According to r2SCAN, SrBiO(AsO4) (space group P-1) has a calculated Eg^dir (with SOC) of 3.56 eV. According to r2SCAN+rVV10 and r2SCAN, MgZnSe2 (space group P3m1) has an elastic stiffness C11 of 87.9 GPa, an elastic stiffness C12 of 45.8 GPa, an elastic stiffness C13 of 37.9 GPa, an elastic stiffness C33 of 103 GPa, an elastic stiffness C44 of 17.0 GPa and an elastic stiffness C14 of -0.6 GPa. At the r2SCAN+U and HSE06 level, Sc2VMoO6 (space group R3, No. 146) shows a highest longitudinal piezoelectric constant e of 0.91 C/m², a maximum longitudinal piezoelectric strain constant of 6.9 pC/N, a largest shear piezoelectric strain coefficient of 13.7 pC/N, an abs(dh) of 0.5 pC/N, a largest longitudinal piezoelectric voltage constant of 47.3 mV m/N and a maximum thickness-mode electromechanical coupling coefficient k_t² of 1.9 %. According to r2SCAN + SOC, mobile holes (h⁺) in C15 CuBe2 (remark: The undoped crystal's own electrons and holes change the coefficient by 10 μV/K or more up to 10²¹ per cm³ at 300 K, up to 10²¹ at 600 K and up to 10²¹ at 900 K, and the second set's often at heavier doping and lower temperature too. Those values, of which some even have their sign reversed, hang on the overlap, and on giving electrons and holes the same relaxation time. r2SCAN can close a real gap) has a thermopower at room temperature for a doping level of 1e+18 cm⁻³ of 0 uV/K, a thermopower at room temperature for a doping level of 1e+19 cm⁻³ of 0 uV/K, a thermopower at room temperature for a doping level of 1e+20 cm⁻³ of 0 uV/K and a thermopower at room temperature for a doping level of 1e+21 cm⁻³ of 0 uV/K. At the r2SCAN + SOC level, NaCd4P3 (space group R-3m, No. 166) (remark: The undoped crystal's own electrons and holes change the coefficient by 10 μV/K or more up to 10¹⁸ per cm³ at 600 K and up to 10¹⁹ at 900 K, and the second set's often at heavier doping and lower temperature too. Those values, of which some even have their sign reversed, hang on the gap, and on giving electrons and holes the same relaxation time. r2SCAN usually makes a gap too narrow. HSE06 gives these bands a gap of 0.65 eV) shows an undoped conductivity σ along lattice vector a divided by scattering time τ at room temperature of 0.0011 ×10¹⁸ per Ω m s, an undoped conductivity σ along lattice vector a divided by scattering time τ at 600 K of 0.12 ×10¹⁸ per Ω m s, an undoped conductivity σ along lattice vector a divided by scattering time τ at 900 K of 0.73 ×10¹⁸ per Ω m s, an intrinsic electrical conductivity in the c direction divided by the relaxation time at room temperature of 0.00033 ×10¹⁸ per Ω m s, an intrinsic electrical conductivity in the c direction divided by the relaxation time at 600 K of 0.031 ×10¹⁸ per Ω m s and an intrinsic electrical conductivity in the c direction divided by the relaxation time at 900 K of 0.15 ×10¹⁸ per Ω m s. At the r2SCAN+rVV10 level, Hg2Ge2As3P (space group C2) (at 600 K) shows a Λ_median of heat-carrying phonons of 4.9 nm, a median group velocity of heat-carrying phonons of 1.8 km/s and a thermal-conductivity-weighted median phonon lifetime of 3.4 ps. At the r2SCAN + SOC level, BaNi2S4 (space group P21/m, No. 11) (remark: The undoped crystal's own electrons and holes change the coefficient by 10 μV/K or more up to 10¹⁸ per cm³ at 600 K and up to 10²⁰ at 900 K, and the second set's often at heavier doping and lower temperature too. Those values, of which some even have their sign reversed, hang on the gap, and on giving electrons and holes the same relaxation time. r2SCAN usually makes a gap too narrow. HSE06 gives these bands a gap of 1.95 eV) shows an intrinsic thermopower at 600 K with a scattering rate proportional to the density of states of -555 uV/K and an intrinsic thermopower at 900 K with a scattering rate proportional to the density of states of -425 uV/K. At the r2SCAN+U level, Zn2VO4 (space group C2/m, No. 12) shows an avg. on-site spring constant k of Zn of 173 N/m, an avg. on-site spring constant k of V of 314 N/m and an avg. on-site spring constant k of O of 208 N/m. According to r2SCAN, CaZnOSe (space group P63mc, No. 186) (at a temperature of 300 K) has a lattice thermal conductivity of 5.3 W/(m·K), a monoisotopic lattice thermal conductivity of 5.4 W/(m·K), a polycrystalline lattice thermal conductivity (100 nm grain size) of 3.7 W/(m·K), a lattice thermal diffusivity of 2.7 mm²/s, a volumetric specific heat at constant volume of 1.98 MJ/(m³ K) and a heat-capacity-weighted anharmonic linewidth (% of frequency) of 1.7. According to r2SCAN, LiSr4Tm3Se8 (space group R-3m) has an a-axis resistivity at room temperature of 30 micro-ohm cm and a resistivity ρc at room temperature of 30 micro-ohm cm. At the HSE06 + SOC level, negative charge carriers (e⁻) in Sr2CaPN (space group P4/mmm, No. 123) shows a maximum power factor divided by relaxation time at room temperature of 2.8 ×10¹⁰ W/(m K² s), a maximum power factor divided by relaxation time at 600 K of 10 ×10¹⁰ W/(m K² s) and a maximum power factor divided by relaxation time at 900 K of 21 ×10¹⁰ W/(m K² s). According to r2SCAN+rVV10, SrLa2Se4 (space group I-42d) has a maximum phonon frequency of 210 cm⁻¹, a frequency of the highest longitudinal optical (LO) mode at the Γ point of 210 cm⁻¹, a mean vibrational frequency of 122 cm⁻¹, a Debye temperature from the mean phonon frequency of 233 K, a width of the widest forbidden frequency range between phonon bands of 0 cm⁻¹ and a vibrational zero-point energy of 22.6 meV/atom. At the r2SCAN level, Pu3Si2 (space group P21/c, No. 14) shows a net spin moment with SOC of 16.49 μB per formula unit. According to r2SCAN+rVV10 and r2SCAN, K2InP2S7 (space group C2/m) has a hole polaron coupling constant (Froehlich alpha) of 4.89, a polaron binding energy for holes of 134 meV and an average energy of the polar longitudinal-optic modes of 26 meV. According to HSE06 + SOC, negative charge carriers (e⁻) in MoSeS (molybdenum sulfide selenide) (space group P-3m1, No. 164) has a thermopower at 900 K for a doping level of 1e+18 cm⁻³ of -764 uV/K, a thermopower at 900 K for a doping level of 1e+19 cm⁻³ of -577 uV/K, a thermopower at 900 K for a doping level of 1e+20 cm⁻³ of -380 uV/K and a thermopower at 900 K for a doping level of 1e+21 cm⁻³ of -186 uV/K. At the r2SCAN level, BaZn2O3 (space group Immm, No. 71) (at a temperature of 300 K) shows a lattice thermal conductivity along the a axis of 4.3 W/(m·K), a κL along b of 4.0 W/(m·K) and a lattice thermal conductivity along the c axis of 3.9 W/(m·K).